DFT results

Formula & Symmetry & Functional & Result \\
\hline
ZrTi3S6 & P-31c & r2SCAN & net spin moment 0.00 μB/atom \\
triplite-type Cd$_2$(PO$_4$)F & - & r2SCAN & effective mass of holes in the b direction 2.0 m_0; hole eff. mass (7° from c) 3.9 m_0; hole effective mass m$_h$* at 7° from the (100) normal 7.9 m_0 \\
IrPt$_3$Ge$_4$ & Pm, no. 6 & r2SCAN & electron occupation of the 4p subshell per germanium atom 2.7; mean energy of the filled germanium 4p states measured from the Fermi level -4.65 eV \\
La2SnSb4 & P-4m2 & r²SCAN+rVV10 & average atomic basin volume of lanthanum from Bader analysis 23.8 Å3; average atomic basin volume of tin from Bader analysis 32.5 Å3; average atomic basin volume of antimony from Bader analysis 35.3 Å3 \\